Computed values

| Crystal | System | Method | Remark | Core-level Hf 4f7/2 binding energy (from the vacuum level of the adsorbate-free surface, calibrated to one measured line) [eV] |
|---|---|---|---|---|
| aminated monoclinic HfO2(001), with 3.8 bridging NH2 and 3.8 bridging OH per nm² | surface Hf atom (bonded to 6 O, and to O of the adsorbate; 1.6 Å below the adsorbate-free surface's top heavy atom) beside intact adsorbed acetic acid, coverage 0.95 per nm² | r2SCAN ΔSCF on r2SCAN+rVV10 geometries | its lab check passed, but had no case like this; the surface is metastable, as it has a lower form; its calibration, in a metal, may not carry over; at best metastable, as a reacted form is lower; a bond of the surface opens; less sure for a transition metal in a compound | 20.97 |